Simulation summary

Within transition-state theory on HSE06-D3(BJ)//r2SCAN+rVV10, the etch step CH2F2(g) → CH2F (on 1 Al and 1 O) + F (on 1 Al) (CH2F2 breaking its C-F bond) on bare (11̄02) surface of α-Al₂O₃ (supercell cross-section 1.22 nm²) (remark: not checked against measurements) is found to have a log10 of the reaction rate per free site in s⁻¹ from the gas phase at 1 Torr and 250 °C of -6.9, a log10 of the reaction rate per free site in s⁻¹ from the gas phase at 1 Torr and 600 °C of -3.3, a log₁₀[k(25 °C)/s⁻¹] for reaction from the adsorbed complex of -13.3, a log₁₀[k(250 °C)/s⁻¹] for reaction from the adsorbed complex of -1.9 and a log₁₀[k(600 °C)/s⁻¹] for reaction from the adsorbed complex of 4.2.
Within PBEsol, polar orthorhombic (Pca21) Hf0.5Zr0.5O2 with Sc on 9.38% of the cation sites and P on 9.38% of the cation sites (stress-free, one quasi-random Hf13Zr13Sc3P3O64 cell, uniform polarization reversal with oxygen crossing the cation planes, through Pbcm) (remark: not checked against measurements) is found to have a ferroelectric switching barrier of 147.3 meV per formula unit, an energy difference between the reversed and initial states at fixed dopant positions of -1.2 meV per formula unit and a Psp (half the switching charge along c) of 83.7 μC/cm2.
Within r2SCAN on r2SCAN+rVV10 geometries, a surface W atom (bonded to 10 W, and to 2 C and Ru of the adsorbate; 0.1 Å below the adsorbate-free surface's top heavy atom; one of 2 alike) beside intact adsorbed tricarbonyl(1,3-cyclohexadiene)ruthenium on clean W(110) (θ = 0.88 nm⁻²) (remark: partly dissociated, with a bond stretched by over 18%) is found to have a Q_Bader of W (ground state) of 0.41 e, a W Bader charge (core-hole state, incl. hole charge) of -0.19 e and a peak-to-peak variation of the initial-state tungsten 4f7/2 shift among like atoms of 0.23 eV.
A H interstitial defect in sphalerite ZnSe (q = +1, no scattering by free electrons or holes) was studied in r2SCAN + T-matrix and Boltzmann transport (remark: this method missed its lab check on dopants that give free carriers; the defect's scattering is probably a little low; rough, as an atom is too loosely held to be harmonic), where its lattice thermal conductivity (LTC) with 1 × 10^17 defects/cm^3 at T = 300 K equals 18.2 W/m·K, its lattice thermal conductivity at 300 K for a defect concentration of 1 × 10¹⁸ cm⁻³ equals 18.0 W/m·K, its κ_lat(300 K) at a defect concentration of 1×10¹⁹ cm⁻³ equals 16.5 W/m·K, its κL at 300 K with 1 × 10²⁰ defects/cm³ equals 10.9 W/m·K and its κL at 300 K with 1 × 10²¹ defects/cm³ equals 4.30 W/m·K.
A F substitutional on N next to a Mn substitutional on Ga in wurtzite GaN (charge +1, spin 5/2, about Cs symmetry, nucleus: Ga with 4 N at 1.92 to 1.96 Å, 3.08 Å from the atom with the most spin, mean of 2 alike) was studied in HSE06 (remark: the sign means little, as η is near 1), where its ⁶⁹Ga quadrupole coupling constant equals -5.82 MHz and its η equals 0.96.
Vacancy-mediated Re diffusion in NiAl in Pm3̄m (substitutional on the Ni site, paired with a Ni vacancy, chemical potentials limited by the elemental phases or spontaneous vacancy formation, competing compounds neglected) was studied in optB86b-vdW on r2SCAN geometries (remark: the same calculation in r2SCAN missed its lab check; diffusion in real samples may be far faster), where its Ni-rich activation energy for diffusion via equilibrium vacancies equals 4.40 eV and its Al-rich activation energy for diffusion via equilibrium vacancies equals 3.34 eV.
Within r2SCAN, Pd impurity at the Sigma 11 (113) symmetric tilt boundary about [11̄0] in fcc Ir (1 solute atom per 0.86 nm²) (remark: this method missed its lab check) is found to have a segregation energy at the preferred site with respect to the substitutional position in bulk Ir (negative = exothermic) of -0.23 eV.
a shorted capacitor of wurtzite Al0.67Sc0.33N (0001) between Ti-ended TiN(111) electrodes (8 cation planes thick, ordered alloy with zigzag chains of the rarer cation, rock-salt TiN strained to fit the film, abrupt single-domain model, with 1/3 N removed and 1/3 O added for each outermost cation at its top interface, polarized away from the top interface) was studied in PBEsol with a finer k-mesh on r2SCAN+rVV10 geometries (remark: not checked against measurements; the electrode is strained by up to 5.6%; includes any change in the interface's reconstruction), where its uncorrected N-exchange energy of the interface with respect to the stoichiometric interface, N₂ and O₂ at 0 K equals -1.91 eV per N replaced.
Within r2SCAN, cleavage through a sheet of Ru on Rh sites in the (111) plane of Rh in Fm3̄m (Ru coverage 4.0 atoms nm⁻² or 1 per 4 primitive 1×1 cells, no net cell charge, cleavage through a 2.19 Å interlayer gap) (remark: may be of another magnetic state; r2SCAN probably overstates the clean faces' magnetism) is found to have a maximum local magnetic moment at a rigid opening of 0.9 Å of 0.67 μB, a maximum local magnetic moment at a rigid opening of 1.4 Å of 0.89 μB, a maximum local magnetic moment at a rigid opening of 2.2 Å of 0.95 μB and a largest magnetic moment on any atom after complete rigid separation of 0.88 μB.
Within a mean-field microkinetic model on rev-vdW-DF2 (worse than guessing on published processes), two-step thermal ALD of IrSi on the Si termination of IrSi(011) (axis convention b < a < c) with the IrCl₃ half-cycle followed by the Si₂H₆ half-cycle (doses: 10 Pa for 2 s then 100 Pa for 10 s, with 5 s purges) (remark: this model missed its lab check; growth from the precursor alone may be false; some by-products' volatility is assumed; saturation is unsure, as dense layers rebuild the surface; rests on which adsorbates are assumed to crowd each other; the window has gaps; near this end, the deposit may be partly another silicide or the metal; near this end, growth may be false, as a reactant would probably just condense) is found to have a low-temperature edge of the ALD window for temperatures scanned from 50 to 400 °C of 75 °C.
antipolar orthorhombic (Pbca) ZrO2 with La on 9.38% of the cation sites and V on 9.38% of the cation sites (stress-free, one quasi-random Zr26La3V3O64 cell) was studied in PBEsol (remark: not checked against measurements; the polar phase is strongly distorted), where its E − E_Pca2_1 equals 32.3 meV per formula unit.
Within HSE06, a P substitutional on Ge next to a vacant Ge site in zinc-blende Si₀.₅Ge₀.₅ in F4̄3m (ordered compound, not a random alloy, M_tot(q = 0) = 1 μB, M_tot(q = -1) = 0 μB) (remark: the same atoms are lower as another defect; it has rearranged away from the named sites; the carrier changes its orbital on the way; one vibration describes it poorly; such barriers missed their lab check, and real ones can be far lower) is found to have a ΔEb for h⁺ capture (Marcus), initial charge state -1 of 0.07 eV.
Within G0W0@ωB97X-D3(BJ)//ωB97X-D3(BJ), gaseous NiFCl (name: chlorofluoronickel) (remark: not checked against measurements) is found to have an ionization energy of occupied level 7, counted from the highest, degenerate levels grouped of 14.2 eV, an ionization energy of occupied level 8, counted from the highest, degenerate levels grouped of 14.4 eV, an ionization energy of occupied level 9, counted from the highest, degenerate levels grouped of 15.1 eV, an ionization energy of occupied level 10, counted from the highest, degenerate levels grouped of 16.5 eV, an ionization energy of occupied level 11, counted from the highest, degenerate levels grouped of 16.8 eV and an ionization energy of occupied level 12, counted from the highest, degenerate levels grouped of 17.1 eV.
the gas-phase dissociative electron attachment e⁻ + Zr(NMe2)3(O2CH) → Zr(NMe2)2(O2CH) + NMe2⁻ was studied in r2SCAN-D4//ωB97X-D3(BJ) (remark: not checked against measurements), where its reaction threshold energy from thermochemistry at 0 K equals 3.17 eV.
Within rev-vdW-DF2, the band of the Zr-N stretch of N bonded to two C and Zr (mixed with the skeletal bend at N bonded to two C and Zr; the lower in wavenumber of 2 such; one mode per cell) at the reacting site after the step O-SiMe3* + ZrCp(NMe2)3 → O-Zr(C5H5)(NMe2)2* + SiMe3(NMe2) (earlier: SiMe3(NMe2) binds at O-H and loses NMe2 as HNMe2) on (101) surface of α-cristobalite SiO₂ with 4.9 Q³ silanols/nm² (supercell cross-section 1.6 nm²) (remark: the product may have lower forms) is found to have a d_avg of the bonds involved in the stretching mode of 2.145 Å.
Within PBEsol on r2SCAN+rVV10 geometries, rutile TiO2 with 4 P for Ti and 1 Ti vacancy in 12 formula units (lowest arrangement found, stress-free, space group C2, the ideal rutile cell's axes a ≤ b) (remark: this method missed its lab check; the rutile cell is partly reconstructed) is found to have a high-frequency dielectric constant along a of 4.85, an optical dielectric constant along the b axis of 5.04 and a high-frequency dielectric constant along c of 4.79.
S-adsorbed Ni(111) (θ = 14.4 S/nm², initially adsorbate-free surface) (0.62 nm^2 surface supercell) was studied in r2SCAN+rVV10 (remark: a rebuilt layer, which a real surface needn't reach; its electronic state is in doubt), where its mean QTAIM (Bader) atomic charge of added S bonded to 4 Ni equals -0.53 e and its mean S-Ni bond distance for added S coordinated to 4 Ni equals 2.190 Å.
Within ωB97M-V//ωB97X-D3(BJ), the protonolysis channel of the gas-phase Co(CH₂CHCH₂)(CO)₃ + (CH₃)₃CNH₂ reaction leading to Co((CH₃)₃CNH)(CO)₃ + CH₃CHCH₂ is found to have an Eckart tunneling enhancement factor at 100 °C for the highest TS of the reaction on the triplet surface of 7.3, an Eckart tunneling enhancement factor at 200 °C for the highest TS of the reaction on the triplet surface of 3, an Eckart tunneling enhancement factor at 300 °C for the highest TS of the reaction on the triplet surface of 2 and an Eckart tunneling enhancement factor at 400 °C for the highest TS of the reaction on the triplet surface of 1.7.
Within r2SCAN, substitutional Bi next to a N interstitial defect in diamond cubic Si (total magnetic moment 0 μB for q = +2 and 1 μB for q = +1) (remark: one charge would lose its carrier to a band; this method missed its lab check) is found to have a (1+/2+) double donor level above the valence band of -0.09 eV and a (1+/2+) double donor level below the conduction band of 0.87 eV.
Within harmonic transition-state theory on r2SCAN+rVV10//rev-vdW-DF2, AlCl₂* → AlCl* + Cl* on P-precovered Al/Co-terminated CoAl(110) (5.5 P/nm²) (cell cross-section 0.91 nm^2) (remark: the same calculation in rev-vdW-DF2 missed its lab check on clean surfaces' barriers; the energy of spin polarization is rev-vdW-DF2's; the program warned about an electronic state; the saddle has no imaginary mode on a rigid slab; the surface itself rearranges; the slab's lower magnetic state isn't used) is found to have a decadic logarithm of the forward rate coefficient in s⁻¹ at 200 °C of 0.7, a decadic logarithm of the forward rate coefficient in s⁻¹ at 300 °C of 2.7 and a decadic logarithm of the forward rate coefficient in s⁻¹ at 400 °C of 4.2.
a single B adatom on Mo(211) was studied in transition-state theory on r2SCAN+rVV10 (remark: this method missed its lab check on barriers; the saddle lies beneath the surface; the slab's magnetism may be an artefact; the prefactor is assumed, and may be tenfold off), where its jump rate per path in the next-easiest direction after the easiest at 25 °C equals 4.4e-20 s⁻¹, its jump rate per path in the next-easiest direction after the easiest at 100 °C equals 1.4e-13 s⁻¹, its jump rate per path in the next-easiest direction after the easiest at 250 °C equals 3.5e-06 s⁻¹ and its jump rate per path in the next-easiest direction after the easiest at 400 °C equals 0.044 s⁻¹.
A Bi substitutional on Zr in monoclinic ZrO₂ in P2₁/c (total magnetic moment 0 μB for q = +1 and 1 μB for q = 0) was studied in DD-r2SCAN (remark: one charge is never the lowest (negative U); such values missed their lab check), where its vertical transition energy for radiative electron capture, initial charge state +1 equals 2.34 eV and its vertical photoionisation energy for electron release from charge state 0 equals 4.60 eV.
Within PBEsol, Ti diffusion along the Σ7 (0001) twist grain boundary in hcp Ru (remark: the same calculation in r2SCAN missed its lab check) is found to have an energy difference between substitutional Ti and the most stable state of Ti there of 0.00 eV and a ΔE(Ti_Ru–V_Ru) vs. the lowest-energy Ti configuration there of 1.47 eV.
The band of the antisymmetric N-H stretch of weakly hydrogen-bonded NH2 bonded to Hf and Si (the higher in wavenumber of 2 such; one mode per cell) at the reacting site after the step N-HfCl2(NH2)* + NH3 → N-HfCl(NH2)2* + HCl (earlier: HfCl4 binds at N-H and loses Cl as HCl, then NH3 replaces the grafted group's Cl with NH2, releasing HCl) on β-Si₃N₄(0001) with 6.0 NH₂/nm² and 6.0 NH/nm² (supercell cross-section 1.5 nm²) was studied in PBEsol (remark: the product may have lower forms), where its d_avg of the bonds involved in the stretching mode equals 1.022 Å.